Simulation summary

- Ho₄MgS₇ [Cm, monoclinic]: r²SCAN+rVV10 volume 21 Å³/atom
- Sr2MnTeO6 [P21/c], (100) surface: r²SCAN surface formation energy 1.2 J/m^2
- Y₂CuAl₃ [R-3m, rhombohedral]: r²SCAN volume 19 Å³/atom
- TaNb₂Mo₂ [Cmcm, orthorhombic], (1 5 1) surface: r²SCAN surface formation energy 2.7 J/m^2
- ordered In₀.₅Al₀.₅N [Pna2₁, orthorhombic], (1 0 0) surface: r²SCAN surface formation energy 1.9 J/m^2
- Nb₈Fe [Fmmm, orthorhombic], (1 1 1) surface, non-spin-polarized: r²SCAN surface formation energy 2.5 J/m^2
- rock salt gallium nitride: r²SCAN high-frequency dielectric constant ε_∞ (r2SCAN) 7.30 [experiment: GaN (hexagonal, P63mc): electronic permittivity = 5.35 (298 K)]
- AgHg2BS4 [Pmn21]: r²SCANh static dielectric constant κ 16
- Hf₂TaMn₃ [P-3m1, trigonal], (11-20) surface: r²SCAN surface formation energy 1.9 J/m^2
- NdAg₃Te₃ [R-3, rhombohedral], (0001) surface: r²SCAN surface formation energy 0.3 J/m^2
- NaSn4Te5 [Immm]: r²SCAN+rVV10 K_0 42 GPa
- wollastonite-type calcium metagermanate: HSE06 heat of formation -2.4 eV per atom [experiment: formation enthalpy = -1285.3 kJ/mol (triclinic, 298 K)]
- Nd₄GaTe₃ [P2/c, monoclinic]: r²SCAN+rVV10 (remark: 4f moments left out) total magnetic moment per atom 0.0 μB/atom
- Sc₅Au₃ [P6₃/mcm, hexagonal]: r²SCAN+rVV10 heat of formation -0.7 eV per atom
- orthorhombic barium disilicide: r²SCAN r2SCAN Boltzmann-transport lattice thermal conductivity κ_l along the best-conducting direction at room temperature 1.59 W m-1 K-1, lattice thermal conductivity enhancement on isotopic purification at room temperature (r2SCAN) 0.34 %
- InZr4Te8 [R-3m], (0001) surface: r²SCAN surface formation energy 0.1 J/m^2
- K₂PtC₂ [P-3m1, trigonal]: r²SCAN density 4.16 g/cm³, formation energy with respect to competing phases -56 meV/atom, energy of cohesion 4.70 eV per atom
- Pb2TeO5 [C2/c]: r²SCAN computed E_g^dir 2.95 eV
- ZrOsSi [Pnma, orthorhombic]: r²SCAN K_0 215 GPa
- Ta₂O₅ (tantalum pentoxide) [Pmmn, orthorhombic]: r²SCAN aa component of the lattice thermal conductivity tensor at room temperature (BTE with r2SCAN force constants) 10.19 W m-1 K-1, phonon thermal conductivity along b at room temperature from r²SCAN Boltzmann transport calculations 4.77 W m-1 K-1, κ_ph ∥ c (300 K, BTE, r2SCAN) 17.51 W m-1 K-1, κ-weighted median phonon MFP (r2SCAN, BTE, 300 K) 15.6 nm, direction-averaged phonon thermal conductivity of the isotopically pure crystal at room temperature from the Boltzmann transport equation with r2SCAN 10.83 W m-1 K-1, four-phonon scattering fraction for heat-carrying modes at room temperature from the Boltzmann transport equation with r2SCAN 10.4 % [experiment: Ta2O5 (phase not stated): thermal conductivity = 0.12 W/(m K) (cross-plane, 0.5-2.0 um sputtered film on silicon)]
- B-type dysprosium oxide: AMSET (on r²SCAN's bands) μ_n (photodiode) 13.7 cm2/V·s, mobility μ_p of holes in the photodiode material 2.8 cm2/V·s
- CaAg₂Ge₂ [I4/mmm, tetragonal], (1 0 1) surface: r²SCAN surface formation energy 0.9 J/m^2
- NaLiGa2Si4O12 [C2]: HSE06 computed electronic band gap 6.5 eV
- ordered In₀.₇₅Al₀.₂₅N [Cm, monoclinic]: DD-RSH-CAM with spin-orbit coupling computed electronic band gap 1.5 eV